Computed values

surface dissociation step HCHO* + * → CH2* + O* on N/Ti-terminated TiN(100) / RPBE//rev-vdW-DF2 (remark: not checked against measurements) / ΔE of reaction with adsorbates at infinite separation: 0.17 eV
C6H6* dissociation to cyclo[CCHCHCHCHCH]* and H* over Mo(110) / optB88-vdW//rev-vdW-DF2 (remark: not checked against measurements) / ΔE of reaction with adsorbates at infinite separation: 0.21 eV
amorphous TiO2 with 4.1 OH per nm², reaction O-H* + Ru(dmpd)2 → O-Ru(dmpd)* + Hdmpd (Ru(dmpd)2 = bis(2,4-dimethylpentadienyl)ruthenium), 1.46 nm² cell / r2SCAN+rVV10 (remark: not checked against measurements; one patch of a glass that a learned potential made) / reaction energy with the products still adsorbed, referenced to the separated reactants: -1.46 eV / overall reaction energy, separated reactants to separated products: 0.56 eV / desorption energy of the gaseous by-product: 2.02 eV
amorphous HfO2 with 6.7 OH per nm², reaction O-H* + Ru(EtCp)2 → O-Ru(EtCp)* + EtCpH (Ru(EtCp)2 = bis(ethylcyclopentadienyl)ruthenium) at a full inhibitor layer of bis(dimethylamino)dimethylsilane (bound by SiMe2(NMe2)2 + H* → SiC4H12N* + C2H7N; 1.7 per nm²), 1.19 nm² cell / ωB97M-V//r2SCAN+rVV10 (remark: not checked against measurements; a surface atom is drawn up, over an unknown barrier; one patch of a glass that a learned potential made) / reaction energy with the products still adsorbed, referenced to the separated reactants: 2.65 eV
bare Ru(0001), reaction [C5H5N]* + Ru(PhEt)(Et-chd) → [C5H5N]Ru(PhEt)* + Et-chd (Ru(PhEt)(Et-chd) = (1-ethyl-1,4-cyclohexadiene)(ethylbenzene)ruthenium) at a full inhibitor layer of pyridine (bound by pyridine → pyridine*; 2.5 per nm²), less one molecule per cell,, 1.57 nm² cell / r2SCAN+rVV10 (remark: not checked against measurements; a spectator ligand has slipped on or left its metal) / reaction energy with the products still adsorbed, referenced to the separated reactants: -1.51 eV
surface reaction IrHCl2(ads) + H(ads) → IrCl2(ads) + H2(ads) on Ir(111) / r2SCAN+rVV10//rev-vdW-DF2 (remark: this method puts whole depositions too far uphill; a bond is so stretched that an adsorbate may be little more than its pieces) / ΔE of reaction with adsorbates at infinite separation: 1.34 eV
surface step NH3* + Cl* ⟶ NH2* + HCl* on NiSi2(111) terminated by Si / RPBE//rev-vdW-DF2 (remark: not checked against measurements) / ΔE of reaction with adsorbates at infinite separation: 0.97 eV
the reaction SiH3CH2CHCH2* → SiH2CH2CHCH2* + H* on Si-terminated CoSi2(111) / optB88-vdW//rev-vdW-DF2 (remark: not checked against measurements) / ΔE of reaction with adsorbates at infinite separation: -0.85 eV
a-Al2O3 with a surface OH coverage of 7.2 per nm², reaction Mo(CO)6 → Mo(CO)5* + CO at a full inhibitor layer of trichloro(propyl)silane (bound by Si(nPr)Cl3 + H* → SiC3H7Cl2* + HCl; 2.7 per nm²), less one molecule per cell,, 1.11 nm² surface unit cell / optB88-vdW//r2SCAN+rVV10 (remark: not checked against measurements; one patch of a glass that a learned potential made; the slab has a lower form) / reaction energy with the products still adsorbed, referenced to the separated reactants: -0.10 eV
SiH(CH3)2(ads) → SiHCH3(ads) + CH3(ads) on W(110) / optB88-vdW//rev-vdW-DF2 (remark: not checked against measurements) / ΔE of reaction with adsorbates at infinite separation: -0.62 eV
the reaction Ni(dmap)2* + H* → Ni(dmap)* + Hdmap* on Ni(111), Hdmap: 1-dimethylamino-2-propanol, dmap: 1-dimethylamino-2-propoxide / RPBE//rev-vdW-DF2 (remark: this method puts whole depositions too far uphill) / ΔE of reaction with adsorbates at infinite separation: -0.14 eV
surface reaction CH2CCHCH(ads) + O(ads) → CHCHCCH(ads) + OH(ads) on Rh(111) / optB88-vdW//rev-vdW-DF2 (remark: not checked against measurements) / ΔE of reaction with adsorbates at infinite separation: 0.27 eV